{"compound": "CH₂NH₂_ad on N-term. ε-TaN(10-11)", "method": "r2SCAN+rVV10//rev-vdW-DF2", "remark": "the same calculation in rev-vdW-DF2 missed its lab check", "formation energy (against CH4(g), NH3(g) and H2(g)) [eV]": -0.64}
{"compound": "trigonal YOF", "system": "Si_Y center, chemical potentials referenced to the elemental phases", "method": "rev-vdW-DF2 with HSE06 band edges", "remark": "not checked against measurements", "formation energy with Fermi level in mid gap [eV]": 3.81, "most stable charge with Fermi level in mid gap [e]": 1}